crystal; symmetry; case; method; ΔHf [eV atom⁻¹]
Be1 F4 Mg1; I4̄, No. 82; -; r²SCAN+rVV10; -3.56
Ni1 Np1; Fd3̄m, No. 227; treated as non-magnetic; r2SCAN; -0.13
ZrTaTe; P4/nmm; -; r²SCAN+rVV10; -0.56
VRuP; Pmmn; -; PBEsol; -0.73